Simulation summary

We ran r²SCAN+rVV10 on tetragonal ZnMo2S7 (P-421m) and found that its magnetization M is 0.00 Bohr magnetons per atom.